DFT results

CuTe2Cl, sheet
functional: revPBE+D3(BJ)
conduction band minimum below the vacuum level: 4.0 eV

SnGeSeTe, 2D sheet
functional: DFT (LDA)
remark: doubtful
conduction band minimum below the vacuum level: 4.4 eV

titanium diselenide, 2D sheet, on the lattice of HfSe2
functional: DFT-PBEsol
conduction band minimum below the vacuum level: 5.4 eV

Ga2In2SSe3, 2D sheet, -1.5% biaxial strain in its plane
functional: DFT-PBEsol
remark: doubtful
conduction band minimum below the vacuum level: 4.1 eV